Task: estimate the PBEsol ΔSCF on r²SCAN+rVV10 geometries result for an N atom (in C4H11N2Sb; bonded to 2 C and Sb; accepting an H bond from O) of the adsorbed product of the step O-Sb(NMe2)2* + H → O-Sb(NMe2)(NMeCH2)* + H2 (earlier: Sb(NMe2)3 binds at O-H and loses NMe2 as HNMe2) on (101) face of alpha-cristobalite SiO2 carrying 4.9 hydroxyls per square nanometre as single silanols (adsorbed at a surface density of 0.61 × 10¹⁴ per cm²) (remark: its lab check passed, but had no case like this; the product may have lower forms; less sure, as electrons probably drifted into a level that the hole pulls down).
Answer: N 1s binding energy (referenced to the vacuum level of the adsorbate-free surface, calibrated to one measured line) 404.31 eV

Q: What does PBEsol ΔSCF on r²SCAN+rVV10 geometries give for an N atom (in C4H11N2Zr; bonded to 2 C and Zr, and to Zr of the surface) of the adsorbed product of the step O-Zr(NMe2)3* → O-Zr(NMe2)(NMeCH2)* + HNMe2 (earlier: Zr(NMe2)4 binds at O-H and loses NMe2 as HNMe2) on monoclinic ZrO2(-111) hydroxylated to 4.5 bridged OH groups/nm² (adsorbed at a surface density of 0.75 × 10¹⁴ per cm²) (remark: its lab check passed, but had no case like this; the product may have lower forms)?
A: The N 1s binding energy (referenced to the vacuum level of the adsorbate-free surface, calibrated to one measured line) is 402.78 eV.

Task: estimate the PBEsol ΔSCF on HSE06 geometries result for an added N atom (bonded to 1 Ga at 1.91 Å, 2 Zn at 1.93 to 2.02 Å and 1 In at 2.09 Å; 2.2 Å into the amorphous InGaZnO4 from the interface) at an O vacancy with 2 N in place of 2 O beside it (charge 0; 1.3 Å into the amorphous InGaZnO4 from the interface) in a stack of atomistic model 2 of the all-amorphous SiO2-on-InGaZnO4 stack (remark: atoms' shifts narrowly missed their lab check; one small model of the interface; includes a wider rearrangement of the stack; atoms move off their sites).
Answer: N 1s core-electron binding energy (CEBE) relative to Ev of amorphous InGaZnO4, after one-point calibration to experiment 395.72 eV

Q: What does r²SCAN ΔSCF on r²SCAN+rVV10 geometries give for a surface N atom (bonded to H and Si, and to Sb of the adsorbate; accepting an H bond from N, donating an H bond to N; level with the adsorbate-free surface's top heavy atom) beside the adsorbed product of the step N-H* + SbCl3 → N-SbCl2* + HCl on β-Si3N4(0001) with 6.0 NH2 and 6.0 NH per nm² (coverage 0.67 per nm²) (remark: its lab check passed, but had no case like this; the product may have lower forms; less sure, as electrons probably drifted into a level that the hole pulls down)?
A: The N 1s binding energy (referenced to the vacuum level of the adsorbate-free surface, calibrated to one measured line) is 401.55 eV, the nitrogen 1s core-electron binding energy shift (ΔCEBE) from the same level in the substrate is 1.13 eV and the final-state component of the N 1s CLS (referenced to the substrate line) is -0.01 eV.

Task: estimate the r²SCAN ΔSCF result for an added N atom (bonded to 3 W at 2.10 to 2.19 Å and 2 Hf at 2.13 to 2.39 Å; 1.5 Å outside the electrode's outer plane) at N on O's site (1.5 Å outside the electrode's outer plane) in a stack of monoclinic HfO2(010) between W(110) electrodes (remark: atoms' shifts narrowly missed their lab check; one small model of the interface; atoms move off their sites; the oxide's binding energies are probably too high).
Answer: N 1s core-electron binding energy (CEBE) from the Fermi level, with one-line calibration to experiment 397.16 eV

Task: estimate the LAK ΔSCF on r²SCAN geometries result for an added N atom (bonded to 3 Hf at 2.03 to 2.09 Å; 4.5 Å into the monoclinic HfO2(010) from the electrode's outer plane) at N on O's site (4.5 Å into the monoclinic HfO2(010) from the electrode's outer plane) in a stack of monoclinic HfO2(010) between Mo(110) electrodes with 5.6 more O per nm² (remark: atoms' shifts narrowly missed their lab check; one small model of the interface; the oxide's binding energies are probably too high).
Answer: N 1s core-electron binding energy (CEBE) from the Fermi level, with one-line calibration to experiment 395.52 eV

Task: estimate the r²SCAN ΔSCF on r²SCAN+rVV10 geometries result for an N atom (bonded to 2 C and Si; one of 2 alike) of intact adsorbed SiH2(NMe2)2 on Ir(111), with a quarter layer of O in fcc hollows (2×2) (coverage 0.98 per nm²) (remark: its lab check passed, but had no case like this; at best metastable, as a reacted form is lower).
Answer: N 1s BE (vs. EF, one-point calibration to experiment) 398.47 eV

Task: estimate the r²SCAN ΔSCF on r²SCAN+rVV10 geometries result for an N atom (bonded to 2 C and Ta; N-C 1.45 to 1.46 Å, N-Ta 2.05 Å) of intact adsorbed Ta(NMe2)5 on clean NiSi(010) slab (Miller indices referred to the Pnma cell with b shortest) (adsorbed at a surface density of 0.44 × 10¹⁴ per cm²) (remark: its lab check passed, but had no case like this; the thin slab distorts; the surface is metastable, as it has a lower form; at best metastable, as a reacted form is lower; a charge-transfer final state, so the main line may lie higher).
Answer: N 1s BE (vs. EF, one-point calibration to experiment) 398.83 eV

Task: estimate the r²SCAN ΔSCF on r²SCAN+rVV10 geometries result for an N atom (bonded to H, C and Si, and to Cu of the surface) of intact adsorbed SiH2(NHtBu)2 on bare Cu(111) (coverage 0.67 per nm²) (remark: its lab check passed, but had no case like this).
Answer: N 1s BE (vs. EF, one-point calibration to experiment) 398.53 eV

Task: estimate the PBEsol ΔSCF on r²SCAN+rVV10 geometries result for an N atom (bonded to 2 C and Hf, and to Zn of the surface; one of 2 alike) of intact adsorbed Hf(NMe2)4 on hydroxylated wurtzite ZnO(0001) (5.6 bridging OH/nm²) (adsorbed at a surface density of 0.92 × 10¹⁴ per cm²) (remark: its lab check passed, but had no case like this; the slab has an unscreened polarization field; the slab's own field lowers the top's lines by roughly 0.2 eV against the substrate's; a bond of the surface opens).
Answer: N 1s binding energy (referenced to the vacuum level of the adsorbate-free surface, calibrated to one measured line) 401.45 eV

Task: estimate the PBEsol ΔSCF on r²SCAN geometries result for an N atom (bonded to 5 Ta at 2.11 to 2.34 Å and 1 Hf at 2.51 Å; 3.0 Å from the defect's centre; 0.4 Å outside the electrode's outer plane) at H on O's site (1.9 Å into the amorphous HfO2 from the electrode's outer plane) in a stack of amorphous HfO2 between TaN(001) electrodes with 4.8 more O per nm² (remark: atoms' shifts narrowly missed their lab check; one small model of the interface; the stack has a lower, rebuilt form; includes a wider rearrangement of the stack; atoms move off their sites).
Answer: N 1s core-electron binding energy (CEBE) from the Fermi level, with one-line calibration to experiment 398.03 eV, shift in the nitrogen 1s binding energy from its average in the interior of the electrode in the structure without the defect -0.27 eV, N 1s ΔBE (initial-state part, ref. mean BE inside the electrode without the defect) -0.25 eV and screening contribution to the N 1s binding-energy shift, referenced to the average inside the electrode of the defect-free stack -0.02 eV

Task: estimate the RPBE ΔSCF on r²SCAN+rVV10 geometries result for a surface N atom (bonded to 5 Ta, and to Ti of the adsorbate; 0.6 Å below the adsorbate-free surface's top heavy atom) beside intact adsorbed Ti(OiPr)4 on clean (100) facet of the cubic polymorph of TaN (distorted structure) (adsorbed at a surface density of 0.65 × 10¹⁴ per cm²) (remark: its lab check passed, but had no case like this; the thin slab distorts; the surface is metastable, as it has a lower form; the slab is probably too thin, so it may be 0.4 eV off).
Answer: N 1s BE (vs. EF, one-point calibration to experiment) 398.31 eV and nitrogen 1s core-electron binding energy shift (ΔCEBE) from the same level in the substrate -0.14 eV

Q: What does RPBE ΔSCF on r²SCAN+rVV10 geometries give for an N atom (in a molecule with no bond to the surface; bonded to 2 C and Ta; N-C 1.44 to 1.45 Å, N-Ta 2.04 Å; one of 4 alike) of intact adsorbed Ta(NMe2)5 on clean NiAl(110) (adsorbed at a surface density of 1.08 × 10¹⁴ per cm²) (remark: its lab check passed, but had no case like this; the hole is probably overscreened in this small cell)?
A: The N 1s BE (vs. EF, one-point calibration to experiment) is 397.64 eV.

Task: estimate the PBEsol ΔSCF on r²SCAN+rVV10 geometries result for a surface N atom (bonded to 3 Ga, and to Pt of the adsorbate; 0.1 Å above the adsorbate-free surface's top heavy atom) beside reacted Pt(MeCp)Me3 (split into C8H13Pt (on Ga and N) and CH3 (on Ga)) on clean GaN(10-10) (adsorbed at a surface density of 1.01 × 10¹⁴ per cm²) (remark: its lab check passed, but had no case like this; other products may be lower).
Answer: N 1s binding energy (referenced to the vacuum level of the adsorbate-free surface, calibrated to one measured line) 401.63 eV and nitrogen 1s core-electron binding energy shift (ΔCEBE) from the same level in the substrate -0.45 eV

Q: What does PBEsol ΔSCF on r²SCAN+rVV10 geometries give for an N atom (bonded to 2 N, and to Hf of the surface) of intact adsorbed benzotriazole on F-terminated m-HfO2(-111) (18.3 F nm⁻²) (adsorbed at a surface density of 0.76 × 10¹⁴ per cm²) (remark: its lab check passed, but had no case like this; the surface is metastable, as it has a lower form; a bond of the surface opens)?
A: The N 1s binding energy (referenced to the vacuum level of the adsorbate-free surface, calibrated to one measured line) is 407.98 eV.

Task: estimate the PBEsol ΔSCF on r²SCAN+rVV10 geometries result for an N atom (bonded to 3 Si of the surface) of reacted NF3 (split into N (on Si) and 3 × F (on Si)) on F–Si(100)(2×1) with one Si–F bond per dimer atom (adsorbed at a surface density of 0.85 × 10¹⁴ per cm²) (remark: other products may be lower).
Answer: N 1s binding energy (referenced to the vacuum level of the adsorbate-free surface, calibrated to one measured line) 404.05 eV

Task: estimate the PBEsol ΔSCF on r²SCAN+rVV10 geometries result for an N atom (bonded to 2 H and C, and to Al of the surface; donating 2 H bonds to O) of intact adsorbed aniline on α-Al2O3 with a hydroxylated (1-102) facet carrying terminal OH at 4.1 nm⁻² and bridged OH at 4.1 nm⁻² (adsorbed at a surface density of 0.82 × 10¹⁴ per cm²).
Answer: N 1s binding energy (referenced to the vacuum level of the adsorbate-free surface, calibrated to one measured line) 404.50 eV

Task: estimate the HSE06 ΔSCF on r²SCAN+rVV10 geometries result for an N atom (in H3N2; bonded to H and N, and to In of the surface) of the adsorbed product of the step N2H4 → NHNH2* + H* (N2H4 dissociates at a bond to H) on clean InAs(110) (adsorbed at a surface density of 0.64 × 10¹⁴ per cm²) (remark: its lab check passed, but had no case like this; the product may have lower forms).
Answer: N 1s binding energy (referenced to the vacuum level of the adsorbate-free surface, calibrated to one measured line) 402.49 eV

Task: estimate the r²SCAN ΔSCF on r²SCAN+rVV10 geometries result for a surface N atom (bonded to 4 Al, and to W of the adsorbate; 0.8 Å below the adsorbate-free surface's top heavy atom) beside reacted W(NtBu)2(NMe2)2 (split into C10H24N3W (on Al and N) and C2H6N (on Al)) on clean AlN(10-10) (adsorbed at a surface density of 0.59 × 10¹⁴ per cm²) (remark: its lab check passed, but had no case like this; other products may be lower).
Answer: N 1s binding energy (referenced to the vacuum level of the adsorbate-free surface, calibrated to one measured line) 401.45 eV, nitrogen 1s core-electron binding energy shift (ΔCEBE) from the same level in the substrate 0.35 eV, initial-state component of the N 1s binding energy shift with respect to the substrate line 0.50 eV and final-state component of the N 1s CLS (referenced to the substrate line) -0.15 eV

Task: estimate the HSE06 ΔSCF on r²SCAN+rVV10 geometries result for an N atom (bonded to 2 C, and to Zn of the surface) of intact adsorbed pyridine on bare zinc-blende ZnS(110) (coverage 0.82 per nm²) (remark: its lab check passed, but had no case like this; less sure, as electrons probably drifted into a level that the hole pulls down).
Answer: N 1s binding energy (referenced to the vacuum level of the adsorbate-free surface, calibrated to one measured line) 405.31 eV

Task: estimate the HSE06 ΔSCF on r²SCAN+rVV10 geometries result for an N atom (bonded to H and 2 C, and to Ti of the surface) of intact adsorbed HNMe2 on hydroxylated anatase TiO2(001) at a terminal OH coverage of 4.7 nm⁻² (adsorbed at a surface density of 0.78 × 10¹⁴ per cm²) (remark: the real surface's full reconstruction is left out; at best metastable, as a reacted form is lower).
Answer: N 1s binding energy (referenced to the vacuum level of the adsorbate-free surface, calibrated to one measured line) 405.59 eV

Task: estimate the r²SCAN ΔSCF on r²SCAN+rVV10 geometries result for an N atom (bonded to H and 2 C) of intact adsorbed pyrrole on bare Ge(100), with buckled dimers (p(2×2)) (coverage 0.78 per nm²) (remark: less sure, as electrons probably drifted into a level that the hole pulls down).
Answer: N 1s binding energy (referenced to the vacuum level of the adsorbate-free surface, calibrated to one measured line) 405.47 eV

Task: estimate the RPBE ΔSCF on r²SCAN+rVV10 geometries result for an N atom (bonded to 2 C and Hf, and to Mo of the surface; one of 3 alike) of intact adsorbed Hf(NEtMe)4 on bare Mo(110) slab (adsorbed at a surface density of 0.65 × 10¹⁴ per cm²) (remark: its lab check passed, but had no case like this).
Answer: N 1s BE (vs. EF, one-point calibration to experiment) 398.67 eV

Task: estimate the r²SCAN ΔSCF result for an N atom (bonded to 4 Ti at 1.98 to 2.09 Å; 2.2 Å from the defect's centre; in the electrode's outer plane) at a Ti vacancy (in the electrode's outer plane) in a stack of amorphous HfO2 between TiN(001) electrodes (remark: atoms' shifts narrowly missed their lab check; one small model of the interface; the stack has a lower, rebuilt form).
Answer: N 1s core-electron binding energy (CEBE) from the Fermi level, with one-line calibration to experiment 395.98 eV and shift in the nitrogen 1s binding energy from its average in the interior of the electrode in the structure without the defect -1.14 eV